Sr2Ce2O5 (Cmcm, no. 63) by HSE06 → calculated minimum direct band gap 2.20 eV, calculated electronic band gap Eg with SOC included 2.05 eV
Ba2LuBO2N2 (P4/mmm, no. 123) by HSE06 → calculated bandgap energy 2.9 eV